Computed values

We ran GGA-PBEsol on 2 Al_Mg + 1 V_Mg in 16-formula-unit rock-salt MgO (lowest arrangement found, stress-free, space group I4/mmm, pseudocubic axes a ≤ b ≤ c) (remark: the same calculation in r2SCAN+rVV10 missed its lab check) and found that its frequency of the soft mode polarized along a is 134 cm^-1, its soft-mode frequency along the b axis is 291 cm^-1, its frequency of the c-polarised soft phonon is 291 cm^-1, its soft-mode fraction of the ionic dielectric constant along a is 0.77, its ratio of the soft-mode dielectric strength to the ionic permittivity along b is 0.10 and its soft-mode dielectric strength normalised to the sum over all polar phonons (E ∥ c) is 0.10.
We ran r²SCAN on BP (F-43m) with Si on 3.12% of the B sites (1.3×10²¹ cm⁻³) (periodic array of neutral dopants, at the undoped r2SCAN lattice, site symmetry -43m) (remark: not checked against measurements) and found that its mean radius R_1 of the first coordination shell of Si is 2.162 Å, its displacement of the Si atom from its ideal lattice site is 0.00 Å and its avg. NN bond length of the replaced host atom (undoped) is 1.964 Å.
When O interstitial near the amorphous HfO2/amorphous Al2O3 interface (5.1 Å into the amorphous Al2O3 from interface 2, bonded to 2 O at charge +2, bonded to 3 Al at charge -2) is calculated with TASK (remark: one site in one model; includes a wider rearrangement of the stack; the defect moves or rebonds away from this site; not converged with the cell's size; the same calculation in HSE06 missed its lab check), the defect effective U parameter centered on charge state -1 is -1.00 eV.
When the gas-phase proton-transfer reaction SiH3N(CH3)2 + CH3CH(CH3)OH → SiH3OCH(CH3)2 + HN(CH3)2 is calculated with r2SCAN-D4//ωB97X-D3(BJ), the ΔH_rxn at 298 K is -41.9 kJ mol⁻¹.
When an O atom (bonded to 3 Ga at 1.83 to 1.96 Å) in amorphous In-Ga-Zn oxide (In:Ga:Zn = 1:4:1) (defect-free, quenched sample 8) is calculated with r2SCAN with semicore states (remark: such values missed their lab check; a learned potential made the glass), the ¹⁷O C_Q is 4.71 MHz.
We ran transition-state theory on HSE06-D3(BJ)//r2SCAN+rVV10 on the reaction O-H* + O-Ti(NMe2)3* → (O)2Ti(NMe2)2* + HNMe2 (later ligand exchange; following O-H* + Ti(NMe2)4 → O-Ti(NMe2)3* + HNMe2; the grafted Ti is bonded to one O and one OH of the surface) on hydroxyl-covered (0001) face of hexagonal La2O3 with an areal density of 10.0 OH nm⁻² (1.20 nm² cell) (remark: r2SCAN+rVV10 missed its lab check on barriers) and found that its log10 of the rate constant in s⁻¹ at 100 °C is 10.6, its log10 of the rate constant in s⁻¹ at 200 °C is 11.1, its log10 of the rate constant in s⁻¹ at 300 °C is 11.4 and its log10 of the rate constant in s⁻¹ at 400 °C is 11.6.
When the encounter complex in the gas-phase silyl-transfer reaction between RhCl3 and SiH2Cl2 yielding Rh(SiHCl2)Cl2 and HCl (singlet) is calculated with ωB97X-D3(BJ), the d(H–Cl) for the bond formed by the reaction is 2.61 Å and the hydrogen-chlorine bond order from Mayer analysis for the bond that the reaction forms is 0.00.
When antipolar o-Hf0.5Zr0.5O2 (Pbca) with Ce substituted at 12.5% of the cation sites (clamped to the polar phase's (001) plane at 0% biaxial strain, in its own lowest orientation, one quasi-random Hf14Zr14Ce4O64 cell) is calculated with r2SCAN+rVV10, the cell volume normalised by the number of cation sites is 34.18 Å³ and the mean biaxial stress (tension positive) is -0.6 GPa.
We ran rev-vdW-DF2 on the band of the O-H stretch of weakly hydrogen-bonded OH bonded to Si (the lower in wavenumber of 2 such; 2 modes per cell) at the reacting site after the step O-H* + RuCpEt(CO)2 → O-Ru(C5H5)(CO)2* + C2H6 on OH-terminated α-cristobalite SiO2(101) with 4.9 single Si-OH groups per nm² (1.6 nm² cell) (remark: such values missed their lab check in r2SCAN+rVV10; the product may have lower forms) and found that its intensity-weighted band centre (harmonic) is 3607 cm^-1.
We ran r²SCAN on a Zn atom (bonded to 4 O; 3.29 Å from the defect) at an O vacancy holding one H (charge +1; as H on metal; the missing O was bonded to 2 Ga and 1 Zn; nearest metals Ga at 1.7 Å, Zn at 2.1 Å, Ga at 2.8 Å, Zn at 2.9 Å and In at 3.4 Å) in amorphous In-Ga-Zn oxide (In:Ga:Zn = 2:1:2) (remark: not checked against measurements; a learned potential made the glass; includes a lasting rearrangement of the glass; without the cell's charged background, about 0.2 eV higher per unit of positive charge; with the core hole its sign may differ) and found that its initial-state zinc 1s core-electron binding energy minus its mean value in the film without defects is 0.36 eV and its Zn 1s binding energy shift without final-state effects, relative to the same atom in the absence of the defect is 0.04 eV.
We ran r²SCAN on a Zn atom (bonded to 4 O; 2.64 Å from the defect) at an O vacancy holding one H (charge -1; as H on metal; the missing O was bonded to 4 Zn; nearest metals Zn at 1.7 Å, Zn at 1.8 Å, Zn at 1.9 Å, Zn at 2.1 Å and Zn at 3.2 Å) in amorphous In-Zn oxide (In:Zn = 1:5) (remark: not checked against measurements; a learned potential made the glass; it may ionize in a larger cell; metals trap two of the electrons, and in HSE06 such forms are almost never as stable as charge +1; without the cell's charged background, about 0.2 eV higher per unit of positive charge; with the core hole its sign may differ) and found that its initial-state zinc 1s core-electron binding energy minus its mean value in the film without defects is 0.07 eV and its Zn 1s binding energy shift without final-state effects, relative to the same atom in the absence of the defect is 0.03 eV.
We ran DFT-LDA on planar-constrained hexagonal h-AlN with 16.7% of the cations replaced by Mg and 16.7% by Hf (clamped to the wurtzite phase's (0001) plane at -1% biaxial strain, one quasi-random Al32Mg8Hf8N48 cell) (remark: not checked against measurements) and found that its unit-cell edge length a is 3.186 Å and its c-axis length is 4.498 Å.
When interstitially incorporated O close to where an amorphous HfO2 film meets a single layer of MoS2 (0.4 Å into the monolayer MoS2 from interface 1, bonded to 3 Hf at charge +1, bonded to 3 Hf at charge -2) is calculated with r2SCAN+rVV10 (remark: one site in one model; one charge is only metastable; the glass itself may hold the carrier; includes a wider rearrangement of the stack; the defect moves or rebonds away from this site; not converged with the cell's size; its depth differs with its charge; the same calculation in HSE06 missed its lab check), the ε(+1/0) − E_VBM (monolayer MoS2) is -0.92 eV.
We ran HSE on P on Si's site next to interstitial H in ZrSiO4 (I41/amd) (charge -1, spin 1/2, about C1 symmetry, nucleus: Zr with 8 O at 2.20 to 2.36 Å, with the most spin) (remark: hardly checked against measurements for such a metal; this charge is never the stable one; much of the isotropic part may be the PAW potential's error; the isotropic part is numerically unsure by about 3 MHz; the orbital term is left out, and may be large; the isotropic part lacks core polarization) and found that its smallest-magnitude principal value of the ⁹¹Zr hyperfine tensor is 129 MHz, its intermediate-magnitude principal value of the ⁹¹Zr hyperfine tensor is 140 MHz and its zirconium-91 principal hyperfine coupling (largest in magnitude) is 216 MHz.
When a defect pair of a nitrogen dopant on an oxygen site and a nitrogen dopant on an oxygen site in bixbyite In2O3 (Ia-3, No. 206) (charge +2, spin 1, about C2 symmetry, nucleus: In with 5 O at 2.13 to 2.17 Å and 1 N at 2.43 Å, 2.43 Å from the atom with the most spin, mean of 2 alike) is calculated with PBEsol on HSE06 geometries, the C_Q(¹¹⁵In) is 155 MHz and the integrated spin magnetization in the atom's Voronoi volume is 0.037 electrons.
We ran a mean-field microkinetic model on optB88-vdW//rev-vdW-DF2 (worse than guessing on published processes) on thermal Ru ALD on the Ru(10-15) surface with Ru(PhEt)(1,3-CHD) precursor followed by N2H4 co-reactant (doses: 10 Pa for 2 s then 100 Pa for 10 s, with 5 s purges, PhEt: ethylbenzene, chd: 1,3-cyclohexadiene) (remark: this model missed its lab check; every site acts as a step edge in the model; the precursor already loosens a ligand as it lands; the model has no sink for the precursor's carbon, so any that stays limits growth; no growth of Ru, with solid C favoured; that may be false, as this functional puts deposition too far uphill) and found that its net per-cycle Ru growth at 100 °C is 0.10 atoms/nm².
When B at the coincidence interface of Cu(111) with N-terminated WC-type TaN(0001) (one solute atom per 0.66 nm², matched at 4:3 surface cells, rotated by 30°, TaN strained by -0.6% and -0.6%) is calculated with r²SCAN (remark: this method missed its lab check; an idealized interface, with no sites tried inside the TaN; the fracture surfaces are metastable), the change in Griffith work of interfacial separation per solute atom (Rice-Wang, negative if embrittling), solute on the TaN fracture surface is -1.30 eV and the segregation-induced change in W_sep per unit area (solute staying on the TaN fracture surface) is -0.31 J m⁻².
We ran r²SCAN on a Zn atom (bonded to 4 O; 2.02 Å from the defect) at an O vacancy (charge +2; the missing O was bonded to 1 In and 3 Zn; nearest metals Zn at 1.8 Å, Zn at 2.0 Å, In at 2.7 Å, Zn at 2.7 Å and In at 3.3 Å) in amorphous ternary oxide containing indium and zinc in a mole ratio of 2 to 1 (remark: such values missed their lab check; a learned potential made the glass) and found that its zinc-67 quadrupolar coupling C_Q is 26.8 MHz and its asymmetry η_Q of the quadrupole coupling tensor is 0.37.
When atomic Cl adsorbed on Co/Si-terminated CoSi(100) precovered with 3.4 CH2CHCH2 per nm² (1.17 nm² cell) is calculated with r2SCAN+rVV10//rev-vdW-DF2 (remark: the same calculation in rev-vdW-DF2 missed its lab check on clean surfaces; the slab's lower magnetic state isn't used), the binding energy to the surface (negative if bound) is -3.50 eV and the change in E_ads with respect to the pristine surface (positive = less strongly bound) is 0.05 eV.
We ran HSE06 on r2SCAN geometries on a Zn atom (bonded to 4 O; 2.81 Å from the defect) at interstitial H (charge +1; as a hydroxyl; nearest metals In at 2.8 Å, Zn at 2.8 Å, In at 2.9 Å, Ga at 3.4 Å and In at 3.7 Å) in amorphous InGaZnO_x (In/Ga/Zn molar ratio 10/1/1) (remark: such values missed their lab check; a learned potential made the glass; includes a lasting rearrangement of the glass) and found that its zinc-67 quadrupolar coupling C_Q is 32.5 MHz.
When the product complex of the gas-phase ligand exchange Ti(N(CH3)2)2Cl2 + SiH2Cl2 → Ti(N(CH3)2)Cl3 + SiH2ClN(CH3)2 (singlet) is calculated with r2SCAN-D4//ωB97X-D3(BJ) (remark: not checked against measurements), the ΔH_298 with respect to the isolated reactants is -50.6 kJ mol⁻¹.
We ran GGA-PBEsol on a superlattice of alternating (001) layers of anatase TiO2 and ZrO2 (2 and 1 cation planes in turn, stress-free, space group C2/c) (remark: not checked against measurements) and found that its calculated bandgap energy is 2.42 eV.
We ran r²SCAN on an O atom (bonded to 2 In and 1 Ga; 3.96 Å from the defect) at an O vacancy (charge 0; the missing O was bonded to 3 Ga; nearest metals Ga at 1.5 Å, Ga at 1.6 Å, Ga at 2.4 Å, In at 3.4 Å and Ga at 3.4 Å) in amorphous In-Ga oxide (In:Ga = 1:1) (remark: such values missed their lab check; a learned potential made the glass) and found that its ¹⁷O C_Q is 4.00 MHz and its asymmetry η_Q of the quadrupole coupling tensor is 0.36.
We ran HSE06 on r2SCAN geometries on an O atom (bonded to 3 Ga; 3.65 Å from the defect) at an O vacancy holding two H (charge 0; as two H on metals; the missing O was bonded to 3 Ga; nearest metals Ga at 1.9 Å, Ga at 2.2 Å, Ga at 2.6 Å, Ga at 2.7 Å and Ga at 2.9 Å) in Ga2O3 (amorphous) (remark: such values missed their lab check; a learned potential made the glass) and found that its ¹⁷O C_Q is 5.00 MHz.
We ran transition-state theory on PBEsol with r2SCAN+rVV10's prefactor on Cr_1 on monolayer MoSe2 (remark: the same calculation in r2SCAN+rVV10 missed its lab check on barriers; a closer site of lower spin may have been missed) and found that its hopping rate per path in the easiest direction at 25 °C is 4.1e+07 s⁻¹, its hopping rate per path in the easiest direction at 100 °C is 4.1e+08 s⁻¹, its hopping rate per path in the easiest direction at 250 °C is 5.8e+09 s⁻¹ and its hopping rate per path in the easiest direction at 400 °C is 2.5e+10 s⁻¹.
When P on Ge's site next to P on Ge's site in diamond-cubic Ge (Fd-3m) (net spin 0 μB at charge +2 and 1 μB at charge +1) is calculated with HSE (remark: the pair isn't bound at some charges; such barriers missed their lab check, and real ones can be far lower), the E_b,p (classical, CC diagram, q = +1 before capture) is 0.03 eV.
When a 4-atom copper nucleus on the clean distorted cubic TaN(100) surface (lowest form found, unreacted with the surface) is calculated with r2SCAN+rVV10 (remark: this method missed its lab check; the slab's magnetism may be an artefact; a soft, vacancy-free slab, unlike the real crystal), the average adatom–adatom binding energy per atom of the cluster, isolated-adatom reference (positive = attractive) is 0.67 eV.
We ran r2SCAN-D4/SMD//B3LYP-D4 with 12 explicit outer waters on [Ti(H2O)6]^3+ + NH2OH <=> [Ti(NH2OH)(H2O)5]^3+ + H2O (aqueous) (ligand, in any protonation state: hydroxylamine) (remark: the same calculation in ωB97M-V/SMD missed its lab check; the method's mean absolute error on like measurements is 2.9 log units) and found that its log K for binding at 25 °C is 4.5.
When F on O's site next to a vacancy of Zn in wurtzite ZnO (P63mc) (net spin 2 μB at charge +1 and 1 μB at charge 0) is calculated with HSE06 + one-dimensional multiphonon theory (remark: the carrier changes its orbital on the way; such values missed their lab check badly, and real capture can be far faster), the hole-capture cross section of the 0 charge state at room temperature, direct multiphonon process is 7e-15 cm², the hole-capture cross section of the 0 charge state at 150 K, direct multiphonon process is 1e-14 cm², the hole-capture cross section of the 0 charge state at 450 K, direct multiphonon process is 5.6e-15 cm², the hole trapping coefficient at room temperature via direct multiphonon emission, trap charge state 0 prior to capture is 6.2e-08 cm³/s and the activation energy of the hole capture cross section near 300 K for charge state 0 is -0.01 eV.
When the reaction CH3N(CH2)CHCH(O)N(CH3)CH3* → CH3N(CH)CHCH(O)N(CH3)CH3* + H* on Co(0001) is calculated with RPBE//rev-vdW-DF2 (remark: not checked against measurements), the reaction energy with each species adsorbed separately is -0.19 eV.
We ran DD-PBE0 on HSE06 geometries on a defect pair of a tin dopant on a gallium site and a manganese dopant on a gallium site in wurtzite GaN (P6_3mc, No. 186) (charge 0, spin 5/2, about C1 symmetry, nucleus: Mn with 4 N at 2.05 to 2.09 Å, part of the defect and with the most spin) and found that its integrated spin magnetization in the atom's Voronoi volume is 4.517 electrons.
We ran ωB97M-V/SMD//B3LYP-D4 with no outer waters and a literature proton hydration energy on the aqueous equilibrium [Sr(H3SiO4)(H2O)6]⁺ + H2O ⇌ [Sr(H3SiO4)(OH)(H2O)6] + H⁺ (ligand, in any protonation state: silicate) (remark: this method missed its lab check; the method's mean absolute error on like measurements is 4.1 log units) and found that its ionisation constant pKa at 25 °C is 14.9 and its ΔG°_rxn(25 °C) is 84.9 kJ mol⁻¹.